DFT results

In₄AlP₅ in I4̄m2 by LAK → orientationally averaged effective hole mass (harmonic average) 0.277 m₀